Simulation summary

At the PBEsol level, the band of the bend of CH bonded to two C and Hf (the 5th highest in wavenumber of 5 such; 2 modes per cell) at the reacting site after the step O-H* + Hf(MeCp)2Me(OMe) → O-Hf(MeCp)2(OMe)* + CH4 on α-cristobalite SiO2(101) with 4.9 single silanols per nm² (1.6 nm² cell) (remark: such values missed their lab check in r2SCAN+rVV10; the product may have lower forms) shows a mean harmonic wavenumber weighted by IR intensity of 781 1/cm.